formula & system & theory & remark & result \\
\hline
gas-phase reaction MoH2Cp2 + cyclo[OSiH2OSiH2OSiH2] → MoH(OSiH2OSiH2OSiH3)Cp2 & second reactant: a molecular model of a siloxane ring of three Si; surface modeled: silica & r2SCAN-D4//ωB97X-D3(BJ) & not checked against measurements; part of the path wasn't followed, so the barrier may be higher & activation enthalpy at 298 K (from separated reactants, singlet path) 188.4 kJ/mol \\
gas-phase reaction Te(NHMe)2 → TeH(NHMe) + HN=CH2 & - & ωB97M(2)//PBE0-D3(BJ) & not checked against measurements & activation enthalpy at 298 K (one step) 205.9 kJ/mol \\
gas-phase protolysis Ir(EtCp)(chd) + CH3OH → Ir(CH3O)(chd) + EtCpH & EtCpH: 1-ethylcyclopentadiene, chd: 1,3-cyclohexadiene & r2SCAN-D4//ωB97X-D3(BJ) & the same calculation in ωB97M-V missed its lab check on activation energies; the saddle lies below the separated products; part of the path wasn't followed, so the barrier may be higher & activation enthalpy at 298 K (from separated reactants, singlet path) 105.0 kJ/mol \\
gas-phase reaction Zn(iPr)2 + HF → Zn(iPr)F + C3H8 & - & ωB97M(2)//PBE0-D3(BJ) & not checked against measurements; the barrier from the reactants' complex may be much higher & activation enthalpy at 298 K (one step, from separated reactants) 36.0 kJ/mol \\
gas-phase reaction Ti(NMe2)3(NiPr2) → TiH(NMe2)3 + iPrN=CMe2 & - & PBE0-D3(BJ) & not checked against measurements & activation enthalpy at 298 K (one step) 179.7 kJ/mol; activation entropy at 298 K and 1 bar (one step) -8 J/(mol K) \\
the gas-phase reaction SnMe3(NHtBu) → SnMe3(NH2) + Me2C=CH2 & - & r2SCAN-D4//PBE0-D3(BJ) & not checked against measurements & activation enthalpy at 298 K (one step) 254.0 kJ/mol \\
the gas-phase reaction Hf(vinyl)(NMe2)3 → HfH(NMe2)3 + C2H2 & - & r2SCAN-D4//PBE0-D3(BJ) & not checked against measurements; the saddle lies below the separated products & activation enthalpy at 298 K (one step) 191.3 kJ/mol \\
gas-phase reaction SiBr3N(CH3)2 → CH3NCH2 + SiHBr3 & - & rev-vdW-DF2//PBE0-D3(BJ) & the same calculation in ωB97M-V missed its lab check on main-group barriers & activation enthalpy at 298 K (one step) 271.2 kJ/mol \\
gas-phase reaction SiCl3CH3 → SiCl2CH2 + HCl & - & ωB97M-V//PBE0-D3(BJ) & this method missed its lab check on main-group barriers; the saddle lies below the separated products & activation enthalpy at 298 K (one step) 343.5 kJ/mol \\
gas-phase reaction Ag(NEtMe) → Ag(NHMe) + C2H4 & - & ωB97M-V//PBE0-D3(BJ) & not checked against measurements; the program warned about an electronic state & activation enthalpy at 298 K (one step) 220.8 kJ/mol; Gibbs energy of activation at 298 K and 1 bar (one step) 222 kJ/mol; Gibbs energy of activation at 500 K and 1 bar (one step) 222 kJ/mol; Gibbs energy of activation at 700 K and 1 bar (one step) 223 kJ/mol \\
gas-phase reaction Rh(acac)(cod) + H2 → RhH(cod) + Hacac & acac: acetylacetonato, cod: 1,5-cyclooctadiene & ωB97M-V//PBE0-D3(BJ) & not checked against measurements; the saddle lies below the separated products; oxidative addition wasn't searched & activation enthalpy at 298 K (one step, from separated reactants) 115.8 kJ/mol; Gibbs energy of activation at 298 K and 1 bar (one step, from separated reactants) 145 kJ/mol; Gibbs energy of activation at 500 K and 1 bar (one step, from separated reactants) 168 kJ/mol; Gibbs energy of activation at 700 K and 1 bar (one step, from separated reactants) 192 kJ/mol \\
gas-phase reaction HfCp2Cl2 + SiH(OSiH3)3 → Hf(Si(OSiH3)3)CpCl2 + CpH & second reactant: a molecular model of a hydride; surface modeled: silica & ωB97M-V//ωB97X-D3(BJ) & not checked against measurements & activation enthalpy at 298 K (from separated reactants, singlet path) 236.1 kJ/mol \\
gas-phase reaction SnH3F → SnH2 + HF & - & ωB97M-V//PBE0-D3(BJ) & not checked against measurements & activation enthalpy at 298 K (one step) 214.0 kJ/mol; Gibbs energy of activation at 298 K and 1 bar (one step) 210 kJ/mol; Gibbs energy of activation at 500 K and 1 bar (one step) 208 kJ/mol; Gibbs energy of activation at 700 K and 1 bar (one step) 206 kJ/mol \\
gas-phase reaction MoOCl4 + SiH4 → Mo(O)HCl3 + SiH3Cl & - & r2SCAN-D4//PBE0-D3(BJ) & not checked against measurements & activation enthalpy at 298 K (one step, from separated reactants) 79.5 kJ/mol \\
gas-phase reaction SiF3(NiPr2) → SiF3(NHiPr) + propene & - & ωB97M(2)//PBE0-D3(BJ) & not checked against measurements & activation enthalpy at 298 K (one step) 293.4 kJ/mol \\
gas-phase reaction SiF3(NHiPr) → SiF3(NH2) + propene & - & PBE0-D3(BJ) & not checked against measurements & activation enthalpy at 298 K (one step) 286.7 kJ/mol; activation entropy at 298 K and 1 bar (one step) -3 J/(mol K) \\